{"compound": "HoAu2In", "space_group": "Fm-3m", "method": "r²SCAN", "nearest-neighbour bond length d(Au–In) [Å]": 2.99, "nearest-neighbour bond length d(Ho–Au) [Å]": 2.99}
{"compound": "MgHfNb2N4", "space_group": "P2/m", "method": "r²SCAN", "stiffness coefficient c11 [GPa]": 469, "stiffness coefficient c12 [GPa]": 143, "stiffness coefficient c13 [GPa]": 203, "stiffness coefficient c22 [GPa]": 480, "stiffness coefficient c23 [GPa]": 174, "stiffness coefficient c33 [GPa]": 439}
{"compound": "Al2Au4Hf3", "space_group": "C2/m, no. 12", "method": "r²SCAN", "nearest-neighbour bond length d(Au–Al) [Å]": 2.55, "nearest-neighbour bond length d(Hf–Au) [Å]": 2.94, "nearest-neighbour bond length d(Hf–Al) [Å]": 2.97}
{"compound": "Al3InPt4Sr2", "space_group": "P-4m2, no. 115", "method": "r²SCAN", "nearest-neighbour bond length d(Pt–Al) [Å]": 2.50, "nearest-neighbour bond length d(Pt–In) [Å]": 2.67, "nearest-neighbour bond length d(Sr–Pt) [Å]": 3.32}
{"compound": "La4PtRh3", "space_group": "Pmm2, no. 25", "method": "r²SCAN", "reflectivity for light of wavelength 450 nm [%]": 54, "reflectivity for light of wavelength 550 nm [%]": 57, "reflectivity for light of wavelength 633 nm [%]": 56, "reflectivity for light of wavelength 650 nm [%]": 56}
{"compound": "Ga7Mg2Zn2", "space_group": "C2/m, no. 12", "method": "r²SCAN", "Zn NQCC (absolute value) [MHz]": 6.07, "highest pure quadrupole resonance frequency of zinc [MHz]": 1.80}
{"compound": "BaGe3Ni5", "space_group": "Cmcm, no. 63", "method": "r²SCAN", "colour parameter L*": 79, "a* value": 0.00, "CIELAB b* (+ yellow, − blue)": 5, "C* (CIELAB color)": 5}
{"compound": "barium sulfite (BaSO3)", "space_group": "Pm, no. 6", "method": "r²SCAN", "⟨V_Bader⟩(Ba) [Å^3]": 24.3, "⟨V_Bader⟩(S) [Å^3]": 12.0, "⟨V_Bader⟩(O) [Å^3]": 15.7}
{"compound": "vanadium dioxyfluoride (VO2F)", "space_group": "P3_1, no. 144", "method": "r²SCAN", "electron effective mass in the ab plane [m_e]": 3.8, "me* along c [m_e]": 11}
{"compound": "F5FeO2Zn", "space_group": "Imma, no. 74", "method": "r2SCAN+U", "effective density of states in the valence band at room temperature [per cm³]": 1.8e+21, "VB1–VB2 splitting in the spin channel of the VBM [eV]": 0.00, "depth of the opposite-spin valence-band top below the VBM [eV]": 0.12}
{"compound": "C3HfNZr3", "space_group": "R3m, no. 160", "method": "r²SCAN", "density of states at the Fermi level [per eV per atom]": 0.14}
{"compound": "Ca2Ge2Sn", "space_group": "P4/mbm, no. 127", "method": "r²SCAN", "formation energy from the elements [eV/atom]": -0.62}